Formula, Symmetry, Case, Functional, Remark, Result
Zn8Hf9N18, P3m1, H in an interstitial position (H_i), DFT (r2SCAN), -, binding energy for single-H insertion 2.35 eV; change in cell volume induced by one extra hydrogen atom -0.5 Å³; change in the cell's net magnetic moment due to a single hydrogen interstitial 0.00 μ_B
Lu2NiGe6, C2/m, H in an interstitial position (H_i), BEEF-vdW, in a cell of 18 atoms, binding energy for single-H insertion -0.59 eV; change in cell volume induced by one extra hydrogen atom 2.1 Å³